Simulation summary

We ran r2SCAN+D4 on Al3BN4 (P-43m) and found that its cell volume per atom is 9.2 Å3/atom.
We ran r2SCAN on PbGe3O8 (P2/m) (remark: without LO-TO splitting) and found that its highest-frequency Γ mode without LO–TO splitting is 817 cm-1.
When Ga$_4$NAs$_2$Sb (I$\bar{4}$) is calculated with PBEsol, the shear modulus (VRH average) is 42.13 GPa, the VRH Young's modulus is 107.3 GPa, the C$_{11}$ is 120.0 GPa, the C$_{12}$ is 57.98 GPa, the C$_{13}$ is 59.82 GPa and the C$_{33}$ is 115.0 GPa.
When zirconium cobalt antimonide (ZrCo$_2$Sb$_2$) (I4/mmm) is calculated with PBEsol+SOC, the electronic density of states near the Fermi level (within about 0.2 eV) is 0.569 states/eV per atom, the maximum local spin moment is 0.568 Bohr magnetons and the largest magnitude of the atomic orbital moment μ$_L$ is 0.042 Bohr magnetons.
When titanium tantalum vanadium carbide (Ti$_2$TaVC$_2$) (Cm) is calculated with PBEsol, the lattice parameter a is 9.603 angstrom, the cell length b is 3.035 angstrom, the lattice constant c is 5.246 angstrom, the theoretical density is 7.762 g/cm³, the average distance from each atom to its closest neighbor is 2.064 angstrom and the conventional unit cell angle β is 100.3 °.
We ran PBEsol on TlHPbF$_6$ (P1) and found that its conduction-band effective mass is 0.75 m_0.
We ran PET-OMat-S (machine-learned potential) on magnesium calcium selenide (MgCaSe$_2$) (R3m) and found that its C$_{44}$ is 2.52 GPa and its VRH Poisson's ratio is 0.423.
We ran MS2 on SrZrSi$_2$O$_7$ (C2) and found that its reciprocal of the direction-averaged inverse hole effective mass is 2.699 m_0.
We ran MACE-MPA-0 (machine-learned potential) on the Nb-Co-Ni compound Nb$_2$Co$_3$Ni$_3$ (C222) and found that its shear modulus (VRH average) is 102.7 GPa, its VRH Young's modulus is 267.0 GPa, its Γ-point frequency of the computational cell's topmost phonon branch is 237.3 cm-1, its ΔE$_{mix}$ vs. I4/mmm NbCo$_3$ and I4/mmm NbNi$_3$ is -1.340 meV atom⁻¹, its VRH Poisson's ratio is 0.300 and its longitudinal sound speed in the polycrystalline material is 6.333 km/s.
When rubidium indium iodide (Rb$_3$InI$_4$) (Cmmm) is calculated with r2SCAN, the lattice parameter a is 10.33 angstrom, the cell length b is 14.60 angstrom, the lattice constant c is 5.166 angstrom, the theoretical density is 3.747 g/cm³ and the average distance from each atom to its closest neighbor is 3.615 angstrom.
We ran optB86b-vdW on strontium magnesium selenide (SrMg$_2$Se$_3$) (Immm) and found that its reciprocal of the direction-averaged inverse hole effective mass is 0.363 m_0.
We ran HSE06 on ordered HgSn$_{0.5}$Si$_{0.5}$P$_2$ (I$\bar{4}$) and found that its computed energy band gap is 1.17 eV.
When SnPbSi$_2$O$_8$ (Cmmm) is calculated with r2SCAN (remark: doubtful: two programs disagree under PBEsol), the κ$_l$,avg (300 K) is 10.60 W/(m K) and the average lattice thermal conductivity of the isotopically pure crystal at 300 K is 10.72 W/(m K).
When titanium vanadium molybdenum nitride (Ti$_2$VMoN$_2$) (Imm2) is calculated with MACE-MPA-0 (machine-learned potential), the cell volume per atom is 11.9 Å3/atom.
When hafnium zirconium tin carbide (HfZr$_2$SnC$_4$) (P3m1) is calculated with PET-OMAD-S (machine-learned potential), the ΔE$_f$ is 0.03 eV per atom.
When the Ti-Ir-Zn compound Ti$_4$IrZn$_3$ (P4/mmm) (fixed Sc$_4$IrZn$_3$ cell) is calculated with r2SCAN, the average distance from each atom to its closest neighbor is 2.833 angstrom and the ⟨d⟩ from the Ti site to its 14 NNs is 3.042 angstrom.